According to B3LYP-D4/C-PCM, the third transition state in the aqueous cleavage of the Si-N bond of Si(OSiH3)2(NH2)-NHSiH3 (a cluster model of silicon oxynitride) by F⁻ with NH4⁺ (3 further explicit waters, etchant at 1 mol/L, its parts already together, associative path; at this point: Si-O forms) has a Si(central)–N(leaving) bond length of 1.749 Å, a modulus of the imaginary frequency ω_i of 69 cm⁻¹, a d(Si–O) of the forming bond of 2.594 Å and an angle between the incoming and leaving groups at the reaction center of 84 degrees. At the B3LYP-D4/C-PCM level, the fourth intermediate in the aqueous cleavage of the Si-N bond of SiF3-N(SiH3)2 (a cluster model of silicon nitride) by H3PO4 (2 further explicit waters, etchant at 1 mol/L, associative path; at this point: adduct) shows a Si(central)–N(leaving) bond length of 1.996 Å. According to B3LYP-D4/C-PCM, the first intermediate in the aqueous cleavage of the Si-N bond of SiH(OH)2-NHSiH3 (a cluster model of silicon nitride) by F⁻ with NH4⁺ (3 further explicit waters, etchant at 1 mol/L, its parts already together, associative path; at this point: adduct) has a Si(central)–N(leaving) bond length of 1.739 Å, an internuclear separation R(Si–F) of the new bond of 1.783 Å and an angle subtended at the central atom by the added group and the leaving group of 90 degrees. According to B3LYP-D4/C-PCM, the second transition state of Si-N bond rupture in the wet etching of SiBN by aqueous HF2⁻ (cluster model Si(NH2)3-NHBH2) (3 further explicit waters, etchant at 1 mol/L, associative path; at this point: Si-N breaks and H transfer) has a Si(central)–N(leaving) bond length of 1.995 Å and a modulus of the imaginary frequency ω_i of 617 cm⁻¹. At the B3LYP-D4/C-PCM level, the first transition state in the aqueous cleavage of the Si-N bond of SiF2-NH in the ring SiF2NH(SiH2NH) (a cluster model of silicon nitride) by HF2⁻ (3 further explicit waters, etchant at 1 mol/L, associative path; at this point: Si-F forms) shows a Si(central)–N(leaving) bond length of 1.719 Å, a modulus of the imaginary frequency ω_i of 47 cm⁻¹, a d(Si–F) of the forming bond of 2.558 Å and an angle between the incoming and leaving groups at the reaction center of 167 degrees. At the B3LYP-D4/C-PCM level, the second transition state in the aqueous cleavage of the Si-N bond of Si(OH)F2-NHSiH3 (a cluster model of silicon nitride) by H2F3⁻ (3 further explicit waters, etchant at 1 mol/L, associative path; at this point: 2 H transfers) shows a Si(central)–N(leaving) bond length of 1.802 Å and a modulus of the imaginary frequency ω_i of 947 cm⁻¹. At the B3LYP-D4/C-PCM level, intermediate 2 of the aqueous Si(OH)3-NH2 + OH⁻ reaction (silicon nitride cluster model, Si–N cleavage) (2 further explicit waters, etchant at 1 mol/L, associative path; at this point: adduct) shows a Si(central)–N(leaving) bond length of 2.021 Å. At the B3LYP-D4/C-PCM level, TS3 for Si–N cleavage in Si(NH2)F2-NHSiH3 (Si3N4 cluster model) by H2PO4⁻ in water (3 further explicit waters, etchant at 1 mol/L, associative path; at this point: H transfer) shows a Si(central)–N(leaving) bond length of 1.850 Å and a modulus of the imaginary frequency ω_i of 874 cm⁻¹. At the B3LYP-D4/C-PCM level, the third transition state in the aqueous cleavage of the Si-N bond of Si(NH2)2(OH)-N(SiH3)2 (a cluster model of silicon nitride) by HF with HCl (3 further explicit waters, etchant at 1 mol/L, its parts already together, associative path; at this point: Si-O forms) shows a Si(central)–N(leaving) bond length of 1.746 Å, a modulus of the imaginary frequency ω_i of 56 cm⁻¹, a d(Si–O) of the forming bond of 2.811 Å and an angle between the incoming and leaving groups at the reaction center of 172 degrees. At the B3LYP-D4/C-PCM level, the 2nd intermediate of H3PO4 with H3O⁺ cleaving the Si–N bond of Si(NHSiH3)F2–NHSiH3 (cluster model, silicon nitride) in aqueous solution (3 further explicit waters, etchant at 1 mol/L, its parts already together, associative path; at this point: adduct) shows a Si(central)–N(leaving) bond length of 1.963 Å, an internuclear separation R(Si–O) of the new bond of 1.695 Å and an angle subtended at the central atom by the added group and the leaving group of 84 degrees. According to B3LYP-D4/C-PCM, the second saddle point for aqueous scission of the Si-N bond in Si(NH2)F2-N(SiH3)2 by OH⁻ in the presence of N(CH3)4⁺ (silicon nitride cluster model) (3 further explicit waters, etchant at 1 mol/L, its parts already together, associative path; at this point: Si-O forms and 2 H transfers) has a Si(central)–N(leaving) bond length of 1.778 Å, a modulus of the imaginary frequency ω_i of 77 cm⁻¹, a d(Si–O) of the forming bond of 2.895 Å and an angle between the incoming and leaving groups at the reaction center of 82 degrees. According to B3LYP-D4/C-PCM, the first transition state in aqueous cleavage of the Si-N bond of SiH(OH)2-NHSiH3 (cluster model of silicon nitride) by HF with HCl (3 further explicit waters, etchant at 1 mol/L, its parts already together, associative path; at this point: Si-F forms and H transfer) has a Si(central)–N(leaving) bond length of 1.903 Å, a modulus of the imaginary frequency ω_i of 180 cm⁻¹, a d(Si–F) of the forming bond of 2.349 Å and an angle between the incoming and leaving groups at the reaction center of 171 degrees. At the B3LYP-D4/C-PCM level, the fourth intermediate in the aqueous cleavage of the Si-N bond of Si(NHSiH3)(NH2)2-NH2 (a cluster model of silicon nitride) by HF with H3PO4 (3 further explicit waters, etchant at 1 mol/L, its parts already together, associative path; at this point: adduct) shows a Si(central)–N(leaving) bond length of 1.862 Å, an internuclear separation R(Si–F) of the new bond of 1.719 Å and an angle subtended at the central atom by the added group and the leaving group of 88 degrees. At the B3LYP-D4/C-PCM level, the second intermediate in the aqueous cleavage of the Si-N bond of Si(NHSiH3)2(NH2)-NH2 (a cluster model of silicon nitride) by H2PO4⁻ (3 further explicit waters, etchant at 1 mol/L, associative path; at this point: adduct) shows a Si(central)–N(leaving) bond length of 2.058 Å, an internuclear separation R(Si–O) of the new bond of 1.782 Å and an angle subtended at the central atom by the added group and the leaving group of 178 degrees. According to B3LYP-D4/C-PCM, the first intermediate in the aqueous cleavage of the Si-N bond of Si(NH2)(OH)2-NHSiH3 (a cluster model of silicon nitride) by OH⁻ with N(CH3)4⁺ (3 further explicit waters, etchant at 1 mol/L, its parts already together, associative path; at this point: adduct) has a Si(central)–N(leaving) bond length of 1.750 Å. At the B3LYP-D4/C-PCM level, the third transition state for Si–N bond cleavage by aqueous H3PO4 in the silicon nitride cluster model SiF3-NHSi(NH2)3 (3 further explicit waters, etchant at 1 mol/L, associative path; at this point: Si-N breaks) shows a Si(central)–N(leaving) bond length of 2.777 Å and a modulus of the imaginary frequency ω_i of 39 cm⁻¹.